Simulation summary

* TlLaSiS4 (space group P2_1): HSE06 calculated band gap 3.56 eV
* Li2CaGeO4 (space group I-42m): r2SCAN electronic permittivity by r2SCAN 3.12
* CsCl-type CsBr: r2SCAN density 4.37 g/cm³, cohesive energy 3.03 eV/atom; vs lab value: density 4.456 g/cm³ (single crystal, 298 K), cohesive energy 141.9 kcal/mol
* La2PI (space group R-3m): r2SCAN volume 31.6 Å³/atom
* NaHg2TaF8 (space group P2/m): HSE06 static permittivity 5.0
* Ti2Cu (space group I4/mcm): r2SCAN+rVV10 density 5.74 g/cm³, energy above competing phases 105 meV/atom, cohesive energy 4.66 eV/atom, states at Fermi level 0.94 per eV per atom
* LaIr3Zn2 (space group P6/mmm): r2SCAN volume 17.4 Å³/atom
* PbIF (space group P4/nmm): G0W0 with spin-orbit coupling calculated band gap 3.05 eV
* MgGe2As2S2 (space group P-3m1): r2SCAN+rVV10 energy above competing phases 16 meV/atom
* chalcopyrite CdGeP2 (space group I-42d): HSE06 calculated least direct gap 1.67 eV, density 4.56 g/cm³, energy above competing phases -14 meV/atom; vs lab value: band gap 1.8 eV (chalcopyrite, 298 K), density 4.48 g/cm³ (chalcopyrite)
* CaGaSi (space group P63/mmc): r2SCAN net moment 0.00 μB/atom
* Li2Si2O5 (space group Ccc2): r2SCAN, Reuss's bound at 300 K Reuss bulk modulus at 300 K by r2SCAN 77 GPa
* Zn3SCl4 (space group I-4m2): r2SCAN+D4 net moment 0.00 μB/atom
* Os2PtBe (space group P3m1), no spin: r2SCAN density 18.56 g/cm³, cohesive energy 6.58 eV/atom, states at Fermi level 0.52 per eV per atom
* LuGa5 (space group Cmmm): r2SCAN volume 18.1 Å³/atom
* PbPdF8 (space group P-1): HSE06 calculated least direct gap 3.84 eV
* ThCuTl (space group P63mc): linear response in PBEsol electron-phonon coupling λ 0.30
* CaIrGe2 (space group Immm): r2SCAN volume 19.3 Å³/atom
* Hg2S2O7 (space group C2/c): r2SCAN+rVV10 net moment 0.00 μB/atom
* Zr2BCl (space group P6_3/mmc): PBEsol net moment 0.00 μB/atom
* TiBeP2 (space group P3m1): r2SCAN volume 15.4 Å³/atom
* NaHoIn6 (space group P4/mmm): r2SCAN energy of formation -0.32 eV/atom
* SrAuAl (space group Pnma): r2SCAN logarithmic mean energy of the phonons that couple in r2SCAN 10.7 meV, product of λ and the phonons' mean square energy 90 meV²
* RbTeO3 (space group Fm-3m): HSE06 energy of formation -1.09 eV/atom